According to r2SCAN+rVV10, tetragonal (P4mm) PbTiO3(001) sandwiched between SrO-terminated SrRuO3(001) electrodes under short-circuit conditions (17 cation planes thick, ending in TiO2, cubic perovskite SrRuO3 strained to fit the film, abrupt single-domain model, planes counted from the interface that the polarization points away from) (remark: not checked against measurements) has a mean net Bader charge on the cations of cation layer 13 of 2.32 e, a mean net Bader charge on the cations of cation layer 14 of 1.44 e, a mean net Bader charge on the cations of cation layer 15 of 2.32 e, a mean net Bader charge on the cations of cation layer 16 of 1.43 e and a mean net Bader charge on the cations of cation layer 17 of 2.29 e.